Task: estimate the hybrid DFT (HSE06) result for the N$_{O}$–H$_{i}$ pair in ferroelectric orthorhombic HfO$_2$ (charge -1, spin 1/2, on the O site with 3 Hf at a mean 2.10 Å, about C1 symmetry, nucleus: Hf with 6 O at 2.03 to 2.25 Å and 1 N at 2.17 Å, 3.53 Å from the atom with the most spin) (remark: hardly checked against measurements for such a metal; this charge is never the stable one; the electron may be partly the host's own; the orbital term is left out, and may be large; the isotropic part lacks core polarization).
Answer: ¹⁷⁷Hf isotropic hyperfine parameter a$_{iso}$ 17.1 MHz and dipolar ¹⁷⁷Hf hyperfine coupling constant T (A∥ = a$_{iso}$ + 2T) 0.40 MHz

Q: What does r2SCAN on HSE06 geometries give for the Al$_{Si}$–B$_{Si}$ pair in HfSiO$_4$ (I4$_1$/amd) (charge -1, spin 1/2, about Cs symmetry, nucleus: Hf with 8 O at 2.07 to 2.31 Å, 2.31 Å from the atom with the most spin) (remark: the isotropic part lacks core polarization)?
A: The ¹⁷⁷Hf isotropic hyperfine parameter a$_{iso}$ is -11.2 MHz and the dipolar ¹⁷⁷Hf hyperfine coupling constant T (A∥ = a$_{iso}$ + 2T) is -0.62 MHz.